{"compound": "BeZnTe2", "space_group": "Pmc21", "system": "(010) surface, 21.4 Å film", "method": "DFT (PBEsol)", "electron affinity [eV]": 3.34}